DFT results

MoAlB4 (Immm) was studied in DFT (r2SCAN), where its DOS within ~0.2 eV of E$_{F}$ equals 0.276 states/eV per atom, its isotropically averaged Drude plasma energy equals 5.448 eV and its product of resistivity and electron mean free path, averaged over directions equals 11.36 10⁻¹⁶ Ω m². AlGa$_{5}$InSb$_{7}$ (R3m) was studied in PET-MAD-S 1.6 (machine-learned potential), where its elastic stiffness constant C$_{44}$ equals 23.01 GPa, its isotropic Poisson ratio (VRH) equals 0.266, its empirical Vickers hardness estimate equals 3.965 GPa, its longitudinal sound speed in the polycrystalline material equals 3.929 km/s, its polycrystalline shear wave velocity equals 2.218 km/s and its Θ$_{D}$ (elastic) equals 236.8 K.